Within r2SCAN+U, Ba1 Ca1 F7 Fe1 (P2/c) is found to have a one-dimensional rms displacement of Ba atoms at 0 K of 0.040 angstrom, a one-dimensional rms displacement of Ca atoms at 0 K of 0.048 angstrom, a one-dimensional rms displacement of Fe atoms at 0 K of 0.041 angstrom and a one-dimensional rms displacement of F atoms at 0 K of 0.067 angstrom.

Ag1 F7 Sr3 (Cmcm) was studied in r2SCAN, where its one-dimensional rms displacement of Ag atoms at 0 K equals 0.055 angstrom, its one-dimensional rms displacement of Sr atoms at 0 K equals 0.042 angstrom and its one-dimensional rms displacement of F atoms at 0 K equals 0.068 angstrom.

Within r2SCAN, pyrite-type SnO$_2$ is found to have a one-dimensional rms displacement of Sn atoms at 0 K of 0.030 angstrom and a one-dimensional rms displacement of O atoms at 0 K of 0.052 angstrom.

Within r2SCAN, L12 TiPd$_3$ is found to have a one-dimensional rms displacement of Ti atoms at 0 K of 0.046 angstrom and a one-dimensional rms displacement of Pd atoms at 0 K of 0.035 angstrom.

Within r2SCAN+rVV10, Bi1 Li1 Sr1 (Pnma) is found to have a one-dimensional rms displacement of Li atoms at 0 K of 0.097 angstrom, a one-dimensional rms displacement of Sr atoms at 0 K of 0.046 angstrom and a one-dimensional rms displacement of Bi atoms at 0 K of 0.036 angstrom.

Within r2SCAN, Ba2 O6 Sb1 Sc1 (Fm-3m) is found to have a one-dimensional rms displacement of Ba atoms at 0 K of 0.034 angstrom, a one-dimensional rms displacement of Sc atoms at 0 K of 0.039 angstrom, a one-dimensional rms displacement of Sb atoms at 0 K of 0.027 angstrom and a one-dimensional rms displacement of O atoms at 0 K of 0.058 angstrom.

Cs2 Se3 (Cmc2$_1$) was studied in r2SCAN+rVV10, where its one-dimensional rms displacement of Cs atoms at 0 K equals 0.051 angstrom and its one-dimensional rms displacement of Se atoms at 0 K equals 0.054 angstrom.

Within r2SCAN, B2 S4 Sr1 (P2$_1$/c) is found to have a one-dimensional rms displacement of Sr atoms at 0 K of 0.048 angstrom, a one-dimensional rms displacement of B atoms at 0 K of 0.058 angstrom and a one-dimensional rms displacement of S atoms at 0 K of 0.051 angstrom.